DFT results

[r²SCAN] amorphous InGaZnO4 (cooled at 3 K/ps), O atom (bonded to 1 In and 2 Ga; 3.98 Å from the defect) at an O vacancy (charge +2; the missing O was bonded to 2 In and 2 Ga; nearest metals Ga at 2.0 Å, Ga at 2.3 Å, In at 2.5 Å, In at 2.5 Å and Ga at 3.0 Å) (remark: such values missed their lab check; a learned potential made the glass): ¹⁷O QCC (C_Q) = 5.15 MHz, asymmetry η_Q of the quadrupole coupling tensor = 0.44
[LAK on r²SCAN geometries] amorphous oxide with a metal composition of In:Ga:Zn = 1:4:1, O atom (bonded to 1 In and 2 Ga at 1.87 to 2.24 Å), undefected host, quenched structure no. 2 (remark: such values missed their lab check; a learned potential made the glass): ¹⁷O QCC (C_Q) = 4.39 MHz